face-centered cubic Ni, W<sub>Ni</sub> defect, doped with 3.7% tungsten by r2SCAN => density of states within about 0.4 eV of the Fermi level 1.124 states/eV per atom, spin polarisation near the Fermi level -67.89 %, net spin moment of the cell 16.45 μB, largest spin moment on one atom 0.852 μB
Rb2PdPtO4 (Pm), neutral Pt vacancy, 32-atom cell by AM05 (remark: doubtful: the average over energy may be far from the value at the Fermi level itself, and can even change the other way) => density of states within about 0.4 eV of the Fermi level 0.764 states/eV per atom
intermetallic Ba<sub>5</sub>Sr<sub>2</sub>Ca<sub>5</sub> (No. 12) by r2SCAN+SOC => density of states within about 0.4 eV of the Fermi level 1.397 states/eV per atom
In3Ga3N4As2 (Cm) by r2SCAN+SOC => density of states within about 0.4 eV of the Fermi level 0.067 states/eV per atom
Sr3Al2SnGe (Imm2), neutral Al-on-Sn antisite, 35-atom cell by MVS => density of states within about 0.4 eV of the Fermi level 0.249 states/eV per atom
barium silicide BaSi<sub>6</sub> (No. 63) by r2SCAN => density of states within about 0.4 eV of the Fermi level 0.305 states/eV per atom
intermetallic Ag<sub>12</sub>AlSn<sub>3</sub> (No. 123), Au<sub>Ag</sub> defect (site 1 of 5), doped with 8.33% gold by r2SCAN+SOC (remark: doubtful) => density of states within about 0.4 eV of the Fermi level 0.266 states/eV per atom
intermetallic Ca<sub>2</sub>GaAl (No. 63), neutral Ga<sub>Al</sub> defect, 32-atom simulation cell by r2SCAN => density of states within about 0.4 eV of the Fermi level 0.557 states/eV per atom
palladium rhodium selenide PdRhSe<sub>3</sub> (No. 148), neutral He<sub>i</sub> defect, 30-atom simulation cell by PBEsol => density of states within about 0.4 eV of the Fermi level 0.535 states/eV per atom
Ta3Cu (Pm-3n) by LDA => density of states within about 0.4 eV of the Fermi level 1.126 states/eV per atom
intermetallic WRhPtNi (No. 119), Cu<sub>Pt</sub> defect, substitution level 1/8 by HSE06 => density of states within about 0.4 eV of the Fermi level 0.409 states/eV per atom
platinum palladium nickel silicide PtPdNi<sub>2</sub>Si<sub>4</sub> (No. 6) by PBEsol => density of states within about 0.4 eV of the Fermi level 0.306 states/eV per atom
HfTi<sub>3</sub>Ge<sub>2</sub>Si<sub>6</sub> (No. 5), Sb<sub>Ge</sub> defect (10-fold site), substitution level 1/6 by r2SCAN+SOC => density of states within about 0.4 eV of the Fermi level 0.315 states/eV per atom
PtSbTe (No. 198) by rMS-RPBEl => density of states within about 0.4 eV of the Fermi level 0.468 states/eV per atom
Cu3Au-type NbIr<sub>3</sub>, vanadium on the Ir site, substitution level 1/24 by r2SCAN => density of states within about 0.4 eV of the Fermi level 0.449 states/eV per atom
TaIrSi (Pnma), neutral Ir-on-Si antisite, 24-atom cell by HSE06 => density of states within about 0.4 eV of the Fermi level 0.255 states/eV per atom
Sc<sub>6</sub>Sb<sub>5</sub>Se (No. 12), neutral V<sub>Sb</sub> defect (site 1 of 3), 36-atom simulation cell by r2SCAN => density of states within about 0.4 eV of the Fermi level 0.355 states/eV per atom
BaSr15 (P4/mmm) by r2SCAN => density of states within about 0.4 eV of the Fermi level 1.251 states/eV per atom
intermetallic TiNb<sub>2</sub>WAl<sub>12</sub> (No. 35), neutral C<sub>i</sub> defect, 48-atom simulation cell by optB86b-vdW => density of states within about 0.4 eV of the Fermi level 0.235 states/eV per atom
Fe2Si (P-3m1), Pd substituting for Si, 1 in 12 by rMGGAC => density of states within about 0.4 eV of the Fermi level 0.717 states/eV per atom, spin polarisation near the Fermi level -40.43 %, net spin moment of the cell 49.08 μB, largest spin moment on one atom 2.739 μB
intermetallic Zr<sub>4</sub>FeNi (No. 97), Co<sub>Fe</sub> defect, substitution level 1/4 by PBEsol => density of states within about 0.4 eV of the Fermi level 1.219 states/eV per atom
Au (No. 12), Pd<sub>Au</sub> defect (site 2 of 2), substitution level 1/27 by HSE06 (remark: doubtful) => density of states within about 0.4 eV of the Fermi level 0.196 states/eV per atom
A15 Nb<sub>3</sub>Ge, Sb<sub>Nb</sub> defect, substitution level 1/24 by SCAN+rVV10 => density of states within about 0.4 eV of the Fermi level 0.787 states/eV per atom
intermetallic Fe<sub>8</sub>CoPt<sub>5</sub>Ni<sub>2</sub> (No. 12), middle impurity pair by PBEsol => density of states within about 0.4 eV of the Fermi level 0.891 states/eV per atom, spin polarisation near the Fermi level -24.18 %, net spin moment of the cell 52.24 μB, largest spin moment on one atom 2.780 μB, interaction energy of the pair (negative for attraction) -0.038 eV
InAl<sub>5</sub>P<sub>4</sub>Sb<sub>2</sub> (No. 156), Se<sub>Sb</sub> defect (next to 1 Al and 3 In), substitution level 1/6 by PBEsol => density of states within about 0.4 eV of the Fermi level 0.187 states/eV per atom
MgAgSn (I4/mmm) by HSE06 => density of states within about 0.4 eV of the Fermi level 0.321 states/eV per atom
intermetallic Zr<sub>2</sub>Sn (No. 140), neutral B<sub>i</sub> defect, 24-atom simulation cell by PBEsol => density of states within about 0.4 eV of the Fermi level 0.614 states/eV per atom
calcium tin nitride Ca<sub>4</sub>Sn<sub>2</sub>N (No. 141), O<sub>N</sub> defect, substitution level 1/4 by HSE12s => density of states within about 0.4 eV of the Fermi level 0.405 states/eV per atom
magnesium nickel boride Mg<sub>2</sub>Ni<sub>3</sub>B (No. 166), Pt<sub>Ni</sub> defect, substitution level 1/12 by r2SCAN => density of states within about 0.4 eV of the Fermi level 0.429 states/eV per atom
intermetallic FePd<sub>4</sub> (No. 87) by r2SCAN+rVV10 => density of states within about 0.4 eV of the Fermi level 0.837 states/eV per atom, spin polarisation near the Fermi level -50.06 %, largest spin moment on one atom 3.567 μB
calcium iridium zinc germanide Ca<sub>2</sub>Ir<sub>4</sub>ZnGe<sub>3</sub> (No. 115), neutral V<sub>Ir</sub> defect (site 3 of 3), 30-atom simulation cell by BEEF-vdW => density of states within about 0.4 eV of the Fermi level 0.391 states/eV per atom
intermetallic SrPt<sub>4</sub>Ga<sub>2</sub> (No. 136), neutral B<sub>i</sub> defect, 28-atom simulation cell by PBEsol => density of states within about 0.4 eV of the Fermi level 0.349 states/eV per atom